Formula & Case & Functional & Remark & Segregation energy from the film's middle (negative if favorable) [eV per Be] \\
\hline
freestanding anatase-phase (I41/amd) TiO2 nanosheet with (101) faces and 6 cation layers & bare 2×1 supercell of 39 Å² with 1 Be substituting for Ti and 1 O vacancy, dopants in cation layer 2 from the surface & r2SCAN+rVV10 & this method missed its lab check & -0.196 \\
free-standing (101) slab of tetragonal (P42/nmc) ZrO2 with 6 cation layers & 3.6 × 3.6 × 5.2 Å cell setting, bare surfaces, 1 Zr replaced by Be in the topmost cation layer and 1 O removed from the slab per 45 Å² cell & PBEsol on r2SCAN+rVV10 geometries & the same calculation in r2SCAN+rVV10 missed its lab check; the doped film is only metastable with the dopants in the middle & -1.388 \\